Computed values

Compound	Symmetry	Case	Method	Remark	E_vac − E_CBM [eV]
As2AuCs3K2(11-20) surface	R-3m	thickness t = 14.9 Å	HISS	-	1.63
Pt3S4Se4Sn	Cm	sheet, number of layers: 1	HSE06+D3(BJ)	doubtful	4.63
AgLiO4S(100) surface	I-4	thickness t = 5.1 Å	MS0	-	3.43
Ga2In3P4Sb(010) surface	Cm	thickness t = 6.2 Å	DFT-PBEsol	-	4.74
CsSbF4	C2	(100) surface, 15.1 Å film	DFT-HSE06	-	1.86
ScInCrF6	C2	(100) surface, 5.8 Å film	PBEsol+U	-	2.27
BeCN2	-	(100) film, slab thickness of about 9 Å, surface indexed in the ordered cell	DFT-r2SCAN	-	1.98
BrSbTe	P3m1	sheet, number of layers: 1	r2SCAN+D3(BJ)	doubtful	4.84
CGeSi(110) surface	I41md	thickness t = 4.7 Å	rev-vdW-DF2	-	3.26
Cd2GeSe4	I-42m	(101) surface, 5.2 Å film	DFT-r2SCAN	-	3.71
scandium iodide	R-3	sheet, 3 monolayers	HSE06+D3	-	3.65
CdMg2Se3(010) surface	Cc	thickness t = 6.3 Å	DFT-HSE06	-	3.36
Cd3MgSe3Te(11-20) surface	P3m1	thickness t = 6.5 Å	DFT-r2SCAN	-	3.66
As2K2Pt(100) surface	Cmcm	thickness t = 12.6 Å	DFT-HSE06	-	2.01
HgPb2S3(100) surface	C2/m	thickness t = 18.0 Å	r2SCAN+SOC	-	3.98
GeSeTe3Zr	Cmc21	sheet, 2 monolayers	HISS+SOC	-	3.77